Computed values

BaSn$_2$AsN (Pna2$_1$) by r²SCAN+rVV10 -> mean atomic volume 27.4 Å^3/atom
BaLu$_2$S$_4$ (Pnma), (101) slab by r2SCAN -> surface energy 0.79 J/m²
CaGaSb$_2$ (Cm) by r2SCAN -> mean atomic volume 29.6 Å^3/atom
calcium titanate-type MgAl$_2$O$_4$ by the RPA on two polymorphs -> RPA correction to the energy difference E − E$_{start}$ 0.0 meV/atom, RPA relative energy (starting structure as zero) 0.0 meV/atom